First-principles data

orthorhombic MnCuP [Fddd]
functional: r2SCAN+rVV10
formation enthalpy: -0.37 eV per atom

Na2Cu4Te3 [P-3m1]
functional: r2SCAN
computed bandgap energy: 0.00 eV